First-principles data

alpha-alumina, Be_Al center, charge 0, spin 1/2, about C1 symmetry, nucleus: Al with 6 O at 1.85 to 1.97 Å, 3.35 Å from the atom with the most spin / PBEsol on HSE06 geometries (remark: the isotropic part lacks core polarization) / isotropic ²⁷Al HFCC: -5.20 MHz / ²⁷Al anisotropic hyperfine constant b (A∥ = a + 2b): 0.48 MHz
aluminum nitride, Ru_Al center, charge +2, spin 1/2, about Cs symmetry, nucleus: Al with 4 N at 1.85 to 2.01 Å, 3.03 Å from the atom with the most spin / r²SCAN on HSE06 geometries (remark: the isotropic part lacks core polarization) / isotropic ²⁷Al HFCC: 20.9 MHz / ²⁷Al anisotropic hyperfine constant b (A∥ = a + 2b): 3.28 MHz